Calculated properties

[r2SCAN-D4/SMD//B3LYP-D4] B-O bond-breaking step in the acid hydrolysis of borosilicate glass by aqueous H3O⁺ (cluster model B(OH)2-OSi(OH)3), extra explicit waters: 3, etchant: 1 M, mechanism: associative (remark: this method missed its lab check; in ωB97M-V/SMD it lies below a neighboring minimum, so is no barrier from that side; probably too high, as the hydronium must stay beside the bond): Gibbs energy ΔG of transition state 2 (transfer of hydrogen) relative to the infinitely separated reactants at 25 °C = 55.8 kJ/mol
[ωB97M-V/SMD//B3LYP-D4] the aqueous cleavage of the W-O bond of WO2(OH)-OWO2OH (a cluster model of WO3) by HO2⁻ (keeping its O-O bond), 3 further explicit waters, etchant at 1 mol/L, a path on which the metal first binds the new group (remark: this method missed its lab check; in ωB97M-V/SMD it lies below a neighboring minimum, so is no barrier from that side; includes the metal's uptake of water; the metal may hold too few waters; forms with a further bridge, which can be much lower, were left out): Gibbs energy ΔG of transition state 2 (transfer of hydrogen) relative to the infinitely separated reactants at 25 °C = -80.1 kJ/mol, ΔG(TS3, W–O cleavage) vs. separated reactants at 25 °C = -62.1 kJ/mol
[DLPNO-CCSD(T)/CBS//B3LYP-D4 plus ωB97M-V/SMD solvation] the aqueous oxidation of the Ge-Si bond of Ge(SiH3)(OH)2-SiH3 (a cluster model of SiGe) by HO2⁻, no further explicit waters, etchant at 1 mol/L, multistep oxidation (remark: this method missed its lab check; no saddle was found, so a constrained structure stands in for it; with so few waters the separated reactants lie too high, so the etchant seems too reactive): G_rel(TS2) at 25 °C (Ge–Si bond rupture, isolated reactants = 0) = -30.5 kJ/mol
[r2SCAN-D4/SMD//B3LYP-D4] aqueous cleavage of the Si-O bond of SiF2-O in the ring SiF2O(SiH2O)4 (a cluster model of SiO2) by water, neat H₂O, associative path, 3 added explicit H₂O (remark: this method missed its lab check; in ωB97M-V/SMD it lies below a neighboring minimum, so is no barrier from that side): Gibbs energy ΔG of transition state 2 (transfer of hydrogen) relative to the infinitely separated reactants at 25 °C = 6.8 kJ/mol, relative Gibbs energy of the third transition state (hydrogen transfer, 25 °C, separated reactants = 0) = 28.9 kJ/mol, ΔG(TS4) vs. separated reactants (Si–O cleavage, 25 °C) = 38.6 kJ/mol
[LC-ωPBE-D3(BJ)/SMD//B3LYP-D4] aqueous cleavage of the B-O bond of [B(OH)F2-OSiH3]⁻ (a cluster model of borosilicate glass) by water (helped by H3PO4), dissociative reaction path, 1 M etchant, 3 added explicit waters (remark: this method missed its lab check; no saddle was found, so a constrained structure stands in for it; in ωB97M-V/SMD it lies below a neighboring minimum, so is no barrier from that side): relative free energy of TS2 at 25 °C (B-O bond formation, separated reactants taken as zero) = 59.7 kJ/mol
[ωB97M-V/SMD//B3LYP-D4] the aqueous oxidation of the In-P bond of In(OH)2(H2O)-PH2 (a cluster model of InP) by H2O2, 3 further explicit waters, etchant at 1 mol/L, multistep oxidation (remark: this method missed its lab check; in ωB97M-V/SMD it lies below a neighboring minimum, so is no barrier from that side; includes the metal's uptake of water; the metal may hold too few waters): G(TS2, 2 H transfers) − G(separated reactants) at 25 °C = -290.1 kJ/mol
[ωB97M-V/C-PCM//B3LYP-D4] acidic hydrolysis of Si(OSiH3)(NH2)2-NHSiH3 (a SiON cluster model) at the Si-N bond by H3O⁺ in aqueous solution, extra explicit waters: 3, etchant: 1 M, mechanism: associative (remark: this method missed its lab check; in ωB97M-V/SMD it lies below a neighboring minimum, so is no barrier from that side): Gibbs energy ΔG of transition state 2 (transfer of hydrogen) relative to the infinitely separated reactants at 25 °C = -3.3 kJ/mol, G(TS3, 2 H transfers) − ΣG(isolated reactants) at 25 °C = -0.3 kJ/mol
[ωB97M-V/SMD//B3LYP-D4] water-induced Si–O bond scission in aqueous SiF3-OSi(OH)3 (a molecular model of SiO2), neat H₂O, associative path, 3 added explicit H₂O (remark: this method missed its lab check; in ωB97M-V/SMD it lies below a neighboring minimum, so is no barrier from that side): Gibbs energy ΔG of transition state 2 (transfer of hydrogen) relative to the infinitely separated reactants at 25 °C = 6.3 kJ/mol
[PBE0-D3(BJ)/SMD//B3LYP-D4] the aqueous cleavage of the Si-O bond of Si(OH)3-OSiH3 (a cluster model of SiO2) by HF2⁻ with NH4⁺, 3 further explicit waters, etchant at 1 mol/L, its parts already together, associative path (remark: this method missed its lab check; in ωB97M-V/SMD it lies below a neighboring minimum, so is no barrier from that side): Gibbs energy ΔG of transition state 2 (transfer of hydrogen) relative to the infinitely separated reactants at 25 °C = 35.3 kJ/mol
[ωB97M-V/C-PCM//B3LYP-D4] F⁻ attack on a SiH(SiH3)2-GeH3 cluster representing SiGe with Si–Ge bond rupture in aqueous medium, extra explicit waters: 3, etchant: 1 M, mechanism: associative (remark: this method missed its lab check; no saddle was found, so a constrained structure stands in for it): G_rel(TS2) at 25 °C (Si–Ge bond rupture, isolated reactants = 0) = 87.0 kJ/mol
[PBE0-D3(BJ)/SMD//B3LYP-D4] aqueous cleavage of the Si-H bond of Si(SiH3)3-H (a cluster model of silicon) by OH⁻ with N(CH3)4⁺, microsolvated by 3 additional H2O, c(preassociated etchant) = 1 mol/L, associative path (remark: this method missed its lab check; in ωB97M-V/SMD it lies below a neighboring minimum, so is no barrier from that side): G_rel(TS2) at 25 °C (Si–H bond rupture, isolated reactants = 0) = 70.1 kJ/mol
[LC-ωPBE-D3(BJ)/SMD//B3LYP-D4] H3O⁺-promoted hydrolysis of the Si–N bond of the Si3N4 model cluster Si(NH2)3-NHSi(OH)3 in water, extra explicit waters: 3, etchant: 1 M, mechanism: associative (remark: this method missed its lab check; in ωB97M-V/SMD it lies below a neighboring minimum, so is no barrier from that side): Gibbs energy ΔG of transition state 2 (transfer of hydrogen) relative to the infinitely separated reactants at 25 °C = -12.9 kJ/mol
[r2SCAN-D4/SMD//B3LYP-D4] Si–Ge bond-breaking step for Si(OSiH3)(GeH3)2-GeH3 + HF2⁻ in aqueous solution (cluster model of the SiGe underlying the native oxide), extra explicit waters: 3, etchant: 1 M, mechanism: associative (remark: this method missed its lab check; no saddle was found, so a constrained structure stands in for it): G_rel(TS2) at 25 °C (Si–Ge bond rupture, isolated reactants = 0) = 62.1 kJ/mol
[ωB97M-V/SMD//B3LYP-D4] aqueous-phase scission of the germanium–sulfur bond in GeH2(OH)-SGeH3 (a molecular model for GeS2) by the OH⁻ ion, extra explicit waters: 3, etchant: 1 M, mechanism: associative (remark: this method missed its lab check; no saddle was found, so a constrained structure stands in for it): G_rel(TS2) at 25 °C (Ge–S bond rupture, isolated reactants = 0) = 36.5 kJ/mol
[PBE0-D3(BJ)/SMD//B3LYP-D4] Si–Si bond rupture in aqueous medium with NH2O⁻ as the etching species (silicon represented by the cluster SiH(SiH3)2–SiH3), extra explicit waters: 3, etchant: 1 M, mechanism: associative (remark: this method missed its lab check; no saddle was found, so a constrained structure stands in for it): ΔG‡ of TS2 (Si–Si scission, 25 °C) measured from the separated reactants = 69.2 kJ/mol
[r2SCAN-D4/SMD//B3LYP-D4] wet-etch step in which aqueous H2O2 breaks the Ge-O bond of the GeO2 cluster model GeF3-OGe(OH)3 while keeping its own O-O bond, extra explicit waters: 3, etchant: 1 M, mechanism: associative (remark: this method missed its lab check; in ωB97M-V/SMD it lies below a neighboring minimum, so is no barrier from that side): Gibbs energy ΔG of transition state 2 (transfer of hydrogen) relative to the infinitely separated reactants at 25 °C = -24.1 kJ/mol, Gibbs free energy change at 25 °C from the separated reactants to transition state 4 (H-transfer step) = -37.2 kJ/mol, Gibbs free energy of TS5 (H transfer) relative to the separated reactants at 25 °C = -38.1 kJ/mol